Crystal	Space group	Theory	Result
TaRuIrRh	#47	PET-OMat-S (machine-learned potential)	G_VRH 153.2 GPa; VRH-averaged elastic modulus E 387.6 GPa; isotropic Poisson ratio (VRH) 0.265; v_L (polycrystal) 5.452 km s⁻¹; transverse wave speed c_T in a polycrystalline solid 3.083 km s⁻¹; Debye temperature from elastic constants 415.2 K
Al2B3N4As	Imm2	DFT-PBEsol	G_VRH 158.6 GPa; VRH-averaged elastic modulus E 385.3 GPa; isotropic Poisson ratio (VRH) 0.215; Vickers hardness (empirical model) 23.94 GPa; v_L (polycrystal) 10.48 km s⁻¹; transverse wave speed c_T in a polycrystalline solid 6.314 km s⁻¹
rock-salt BaTe	#225	DFT-PBEsol	G_VRH 17.85 GPa; VRH-averaged elastic modulus E 45.18 GPa; elastic stiffness coefficient c11 78.44 GPa; elastic stiffness coefficient c12 8.98 GPa; elastic stiffness coefficient c44 11.04 GPa; maximum phonon frequency at Γ (simulation cell) 103.2 cm⁻¹
Ga₅N₂PAs₂	#160	PET-OMAD-S (machine-learned potential)	G_VRH 40.15 GPa; VRH-averaged elastic modulus E 105.0 GPa; elastic stiffness coefficient c11 138.3 GPa; elastic stiffness coefficient c12 68.40 GPa; elastic stiffness coefficient c13 53.94 GPa; elastic stiffness coefficient c33 196.1 GPa
CuAu-type CuInS₂	-	WC	G_VRH 25.97 GPa; VRH-averaged elastic modulus E 69.79 GPa; relative energy E_rel (reference: I-42d structure) 1.87 meV atom⁻¹; isotropic Poisson ratio (VRH) 0.343; v_L (polycrystal) 4.779 km s⁻¹; transverse wave speed c_T in a polycrystalline solid 2.334 km s⁻¹
Ti4Ta3VMn2	Amm2	MACE-MPA-0 (machine-learned potential)	G_VRH 30.25 GPa; VRH-averaged elastic modulus E 84.84 GPa; maximum phonon frequency at Γ (simulation cell) 255.2 cm⁻¹; isotropic Poisson ratio (VRH) 0.403; v_L (polycrystal) 4.382 km s⁻¹; transverse wave speed c_T in a polycrystalline solid 1.770 km s⁻¹
MgTaIrZn	#216	DFT-PBEsol	G_VRH 62.63 GPa; VRH-averaged elastic modulus E 168.2 GPa; elastic stiffness coefficient c11 213.6 GPa; elastic stiffness coefficient c12 160.2 GPa; elastic stiffness coefficient c44 109.5 GPa; isotropic Poisson ratio (VRH) 0.343
K2AcLaTe4	P2/m	MACE-MPA-0 (machine-learned potential)	G_VRH 14.91 GPa; VRH-averaged elastic modulus E 37.63 GPa; isotropic Poisson ratio (VRH) 0.262; v_L (polycrystal) 3.098 km s⁻¹; transverse wave speed c_T in a polycrystalline solid 1.759 km s⁻¹; Debye temperature from elastic constants 168.7 K
MgZnGeSeS₃	#1	DFT-r2SCAN	G_VRH 23.83 GPa; VRH-averaged elastic modulus E 60.13 GPa; maximum phonon frequency at Γ (simulation cell) 378.7 cm⁻¹; energy of mixing ΔE_mix (reference states: MgZnGeS₄ and MgZnGeSe₄, both in space group I-4) 3.166 meV atom⁻¹; isotropic Poisson ratio (VRH) 0.262; v_L (polycrystal) 4.568 km s⁻¹
Sr₂SnBi₂	#36	PET-OMat-S (machine-learned potential)	G_VRH 11.82 GPa; VRH-averaged elastic modulus E 30.97 GPa; isotropic Poisson ratio (VRH) 0.310; v_L (polycrystal) 2.611 km s⁻¹; transverse wave speed c_T in a polycrystalline solid 1.369 km s⁻¹; Debye temperature from elastic constants 136.2 K
MgZr3Ir2NiAl2	Amm2	PET-OMat-S (machine-learned potential)	G_VRH 48.64 GPa; VRH-averaged elastic modulus E 130.2 GPa; isotropic Poisson ratio (VRH) 0.338; v_L (polycrystal) 4.863 km s⁻¹; transverse wave speed c_T in a polycrystalline solid 2.404 km s⁻¹; Debye temperature from elastic constants 309.9 K
H₂InI₃Br₂	#1	MACE-MPA-0+D3(BJ) (machine-learned potential)	G_VRH 3.79 GPa; VRH-averaged elastic modulus E 9.40 GPa; maximum phonon frequency at Γ (simulation cell) 1913 cm⁻¹; energy of mixing ΔE_mix (reference states: H₂InI₅ and H₂InBr₅, both in space group P1) 6.182 meV atom⁻¹; isotropic Poisson ratio (VRH) 0.241
Ba2AgO2I	R-3m	DFT-PBEsol	G_VRH 14.00 GPa; VRH-averaged elastic modulus E 37.95 GPa; elastic stiffness coefficient c11 66.28 GPa; elastic stiffness coefficient c12 36.26 GPa; elastic stiffness coefficient c13 29.79 GPa
LuGe2NbO8	I-4	DFT-PBEsol	G_VRH 79.29 GPa; VRH-averaged elastic modulus E 211.4 GPa; elastic stiffness coefficient c11 390.9 GPa; elastic stiffness coefficient c12 170.1 GPa; elastic stiffness coefficient c13 131.3 GPa
TiPtSi	#62	DFT-r2SCAN	G_VRH 104.6 GPa; VRH-averaged elastic modulus E 268.1 GPa; isotropic Poisson ratio (VRH) 0.281; v_L (polycrystal) 5.818 km s⁻¹; transverse wave speed c_T in a polycrystalline solid 3.210 km s⁻¹; Debye temperature from elastic constants 434.0 K
MgZnGe₂As₄	#82	PET-OMAD-S (machine-learned potential)	G_VRH 28.02 GPa; VRH-averaged elastic modulus E 72.59 GPa; maximum phonon frequency at Γ (simulation cell) 301.1 cm⁻¹; energy of mixing ΔE_mix (reference states: MgGeAs₂ and ZnGeAs₂, both in space group I-42d) 11.73 meV atom⁻¹; isotropic Poisson ratio (VRH) 0.295; v_L (polycrystal) 4.522 km s⁻¹
K₆O₂S	#162	SevenNet-l3i5 (machine-learned potential)	G_VRH 9.36 GPa; VRH-averaged elastic modulus E 24.82 GPa; elastic stiffness coefficient c11 40.42 GPa; elastic stiffness coefficient c12 21.76 GPa; elastic stiffness coefficient c13 16.59 GPa; elastic stiffness coefficient c33 28.94 GPa
Zn₃S₂Te	#156	DFT-PBEsol	G_VRH 29.69 GPa; VRH-averaged elastic modulus E 77.31 GPa; elastic stiffness coefficient c11 111.3 GPa; elastic stiffness coefficient c12 43.01 GPa; elastic stiffness coefficient c13 38.34 GPa
LiAgAl₂Te₃Se	#8	PET-OMat-S (machine-learned potential)	G_VRH 15.38 GPa; VRH-averaged elastic modulus E 40.47 GPa; maximum phonon frequency at Γ (simulation cell) 361.4 cm⁻¹; energy of mixing ΔE_mix (reference states: LiAgAl₂Se₄ and LiAgAl₂Te₄, both in space group I-42m) 7.224 meV atom⁻¹; isotropic Poisson ratio (VRH) 0.316; v_L (polycrystal) 3.560 km s⁻¹
Rb₂LaBiTe₄	#10	PET-MAD-S 1.6 (machine-learned potential)	G_VRH 15.40 GPa; VRH-averaged elastic modulus E 39.11 GPa; isotropic Poisson ratio (VRH) 0.270; v_L (polycrystal) 3.023 km s⁻¹; transverse wave speed c_T in a polycrystalline solid 1.697 km s⁻¹; Debye temperature from elastic constants 164.5 K
BaMgAu₂In₂	#164	PET-MAD-S 1.6 (machine-learned potential)	G_VRH 19.61 GPa; VRH-averaged elastic modulus E 52.96 GPa; elastic stiffness coefficient c11 107.6 GPa; elastic stiffness coefficient c12 68.31 GPa; elastic stiffness coefficient c13 30.67 GPa; elastic stiffness coefficient c33 77.40 GPa
FeRhCo4	Amm2	MACE-MPA-0 (machine-learned potential)	G_VRH 72.06 GPa; VRH-averaged elastic modulus E 190.3 GPa; isotropic Poisson ratio (VRH) 0.321; v_L (polycrystal) 5.432 km s⁻¹; transverse wave speed c_T in a polycrystalline solid 2.791 km s⁻¹; Debye temperature from elastic constants 408.7 K
Ge₂Sn₂S₃Se	#8	DFT-PBEsol	G_VRH 25.24 GPa; VRH-averaged elastic modulus E 64.51 GPa; isotropic Poisson ratio (VRH) 0.278; v_L (polycrystal) 3.962 km s⁻¹; transverse wave speed c_T in a polycrystalline solid 2.197 km s⁻¹; Debye temperature from elastic constants 259.5 K
LaRhP	#194	DFT-PBEsol	G_VRH 37.49 GPa; VRH-averaged elastic modulus E 102.3 GPa; elastic stiffness coefficient c11 205.7 GPa; elastic stiffness coefficient c12 142.8 GPa; elastic stiffness coefficient c13 80.08 GPa; elastic stiffness coefficient c33 153.9 GPa